LiSrP [P-6m2, no. 187], La_Sr center, 1/8 substitution / PBEsol / M_tot per cell 0.926 Bohr magnetons / maximum atom-resolved spin moment 0.086 Bohr magnetons
Cd2Sn2As3Sb [C2], neutral Sn-on-Sb antisite, 32-atom cell / AM05 (remark: doubtful) / M_tot per cell 0.002 Bohr magnetons / maximum atom-resolved spin moment 0.000 Bohr magnetons
Ga₂Te₅ [I4/m, no. 87], Ni_Ga center, 1/8 substitution / r2SCAN+rVV10 / M_tot per cell 3 Bohr magnetons / maximum atom-resolved spin moment 1.293 Bohr magnetons
NiCN₂ [Cmcm, no. 63], As_N center, 1/16 substitution / PBEsol / M_tot per cell 0.029 Bohr magnetons / maximum atom-resolved spin moment 1.177 Bohr magnetons
Mg₃Al₂Se₆ [R3, no. 146], neutral Al_Mg center, supercell of 33 atoms / TASK / M_tot per cell 1.004 Bohr magnetons / maximum atom-resolved spin moment 0.223 Bohr magnetons
Mg₂C₃ [Pnnm, no. 58], Au_Mg center, 1/12 substitution / PBEsol+D3(BJ) (remark: doubtful) / M_tot per cell 0.392 Bohr magnetons / maximum atom-resolved spin moment 0.056 Bohr magnetons
ordered Hg₀.₅Zn₀.₅C₂N₂S₂ [P1, no. 1], neutral Va_N center, supercell of 28 atoms / LDA / M_tot per cell 1 Bohr magnetons / maximum atom-resolved spin moment 0.449 Bohr magnetons
ordered Cd₀.₅Hg₀.₁₂₅Zn₀.₃₇₅Se [P3m1, no. 156], neutral Va_Cd center (site 4 of 4), supercell of 48 atoms / r2SCAN+D4 (remark: doubtful) / M_tot per cell 0.167 Bohr magnetons / maximum atom-resolved spin moment 0.037 Bohr magnetons
RaIn2P2 [P63/mmc], Pb substituting for In, 1 in 12 / HSE06 (remark: doubtful) / M_tot per cell 0.500 Bohr magnetons / maximum atom-resolved spin moment 0.059 Bohr magnetons
BaSi₄O₉ [P-6c2, no. 188], Bi_Si center (6-fold site), 1/8 substitution / TASK / M_tot per cell 0.991 Bohr magnetons / maximum atom-resolved spin moment 0.230 Bohr magnetons / median optical transition energy 13.33 eV
wolframite-type InVO₄, Mn_V center, 1/4 substitution / LDA / M_tot per cell 2 Bohr magnetons / maximum atom-resolved spin moment 1.754 Bohr magnetons
Pb₃Ga₃Ge₂SbO₁₄ [P321, no. 150], neutral Va_Ga center, supercell of 46 atoms / LDA / M_tot per cell 1 Bohr magnetons / maximum atom-resolved spin moment 0.203 Bohr magnetons